Simulation summary

Crystal & Space group & Case & Theory & Volume [Å³/atom] \\
\hline
Pt4GeSi3 & #6 & under uniaxial strain of -1% in the [010] direction & MACE-MPA-0 (machine-learned potential) & 15.5 \\